* MnP-type RhGe: GGA-PBEsol density of states within about 0.2 eV of the Fermi energy 0.444 states/eV per atom
* MgZnO2 [R-3m], neutral Mg vacancy, 28-atom cell: GGA-PBEsol (remark: doubtful: the moment doesn't fit the electron count, so bands are partly filled on this k-mesh) computed largest Eg near the Fermi energy 2.684 eV, computed gap between the highest occupied and lowest unoccupied levels 0.000 eV; vs lab value: Mg0.5Zn0.5O (alloy): band gap 4.5 eV (film)
* monoclinic ordered YSc1.5In0.5N3 [C2/m], neutral indium-on-yttrium antisite defect, 24-atom cell, from the pure elements: GGA-PBEsol defect formation energy 4.05 eV
* CuPt-type GaAs0.5Sb0.5, (11-20) surface, 6.3 Å film: GGA-PBEsol WF 4.79 eV
* orthorhombic InS, (001) surface, 3.9 Å film: GGA-PBE EA 4.50 eV
* monoclinic Ga4 Ge1 S8 [C2/m]: HSEsol computed minimum direct energy gap 1.594 eV
* NiCu2Al [F-43m], neutral Cu vacancy (next to 4 Cu and 4 Ni), 32-atom cell, from the pure elements: SevenNet-l3i5 (machine-learned potential) defect formation energy 0.90 eV
* thortveitite-type In2Ge2O7: LDA computed minimum direct energy gap 1.940 eV; vs lab value: band gap 4.43 eV